DFT results

r²SCAN predicts that the (N_{O}–Sb_{Sn}) defect complex in rutile SnO₂ (defect charge of 0) (remark: such values missed their lab check, which had only other elements) has an initial-state Sn 3d binding-energy shift from the perfect crystal (one atom 2.5 Å from the defect's centre) of -0.22 eV, an initial-state Sn 3d binding-energy shift from the perfect crystal (one atom 2.8 Å from the defect's centre) of -0.29 eV and an initial-state Sn 3d binding-energy shift from the perfect crystal (one atom 4.1 Å from the defect's centre) of 0.21 eV.